Simulation summary

MgSiO3 (magnesium metasilicate) [#155], uniaxial [1-100] strain of -2.4% by MACE-MPA-0+D3(BJ) (machine-learned potential) → energy relative to the unstrained cell 4.985 meV/atom, uniaxial stress, positive in tension -7.758 GPa
HfTiO4 (hafnium titanate) [#31] by GGA-PBEsol → lattice constant a 3.882 Å, lattice constant b 6.208 Å, lattice constant c 9.223 Å, density 4.338 g/cm³, mean distance to the nearest neighbour 1.883 Å; vs measured: HfTiO4 (Pbcn): density = 7.21 g/cm³